Calculated properties

compound & symmetry & method & remark & formation energy [eV/atom] \\
\hline
triclinic C₁₄H₁₀Al₂Cl₄O₄ & P1̄, #2 & r2SCAN+D4 & - & -0.7 \\
orthorhombic LaFeSe₃ & Pnma, #62 & DFT-PBEsol & - & -1.1 \\
Mn2Co4SiGe & P4/mmm & DFT-r2SCAN & - & -0.4 \\
Mg2AgAlSe4 & I-42m & MACE-MPA-0+D3(BJ) (machine-learned potential) & - & -0.9 \\
hexagonal RbAlAsH & P6₃mc, #186 & RPA@r2SCAN & - & -0.6 \\
Sn2Si5C & P3m1 & MACE-MPA-0 (machine-learned potential) & - & 0.4 \\
monoclinic Ti₂Al₂C₃ & C2/m, #12 & DFT-PBEsol & - & -0.4 \\
Sr2Cu2SnSe5 & C2/m & PET-OMat-S (machine-learned potential) & - & -0.9 \\
tetragonal LaAu₂ZnGe & P4/nmm, #129 & mBEEF & doubtful: it includes the strain energy of another functional's geometry & -0.8 \\
rhombohedral In₃Al₄AsP₆ & R3m, #160 & GAM & doubtful: it includes the strain energy of another functional's geometry & 0.0 \\
tetragonal ordered Ba₃Sn₀.₅Si₀.₅O & P4/mmm, #123 & DFT-PBEsol & - & -1.4 \\
monoclinic Ba₃Au₄In₂ & C2/m, #12 & DFT-r2SCAN & - & -0.7 \\
K5AgO2Te & P4/mmm & DFT-r2SCAN & - & -1.2 \\
trigonal TiMoNbO₆ & P3̄1c, #163 & DFT-PBEsol & not the ground state & -2.5 \\
orthorhombic FeCo₃Ni₂ & Cmmm, #65 & AM05 & doubtful: it includes the strain energy of another functional's geometry & 0.0 \\
hexagonal CdAl₂B₆ & P6/mmm, #191 & DFT-HSE06 & - & 0.2 \\